DFT results

PBEsol on HSE06 geometries gives a Na atom occupying a Hf lattice site (Na_Hf) in m-hafnium oxide (charge -2, spin 1/2, about C1 symmetry, nucleus: Hf with 7 O at 2.03 to 2.31 Å, 2.04 Å from the atom with the most spin) (remark: this charge is never the stable one; the isotropic part lacks core polarization) an isotropic hyperfine coupling constant of ¹⁷⁷Hf of -17.3 MHz and a dipolar ¹⁷⁷Hf hyperfine coupling constant T (A∥ = a_iso + 2T) of 1.39 MHz.